According to r2SCAN+rVV10//rev-vdW-DF2, the reaction 5 Al(C2H5)3(g) + TaF5(g) → Ta(s) + 5 Al(C2H5)2F(g) + 5/2 C2H4(g) + 5/2 C2H6(g) (remark: this method missed its lab check, putting depositions too far uphill) has a reaction energy from total electronic energies of -1.13 eV, a thermodynamic driving force as ΔG of reaction at 200 °C, each gas at 1 bar of -3.93 eV, a thermodynamic driving force as ΔG of reaction at 300 °C, each gas at 1 bar of -4.50 eV and a thermodynamic driving force as ΔG of reaction at 400 °C, each gas at 1 bar of -5.04 eV.
At the r2SCAN+rVV10//rev-vdW-DF2 level, the reaction 1/2 [Cu(iPr-amd)]2(g) + 3 Al(CH3)3(g) → CuAl2(s) + Al(iPr-amd)(CH3)2(g) + 7/4 C2H4(g) + 7/2 CH4(g) (iPr-amd: N,N'-diisopropylacetamidinate) (remark: this method missed its lab check, putting depositions too far uphill) shows a reaction energy from total electronic energies of -3.21 eV, a thermodynamic driving force as ΔG of reaction at 200 °C, each gas at 1 bar of -4.21 eV, a thermodynamic driving force as ΔG of reaction at 300 °C, each gas at 1 bar of -4.43 eV and a thermodynamic driving force as ΔG of reaction at 400 °C, each gas at 1 bar of -4.63 eV.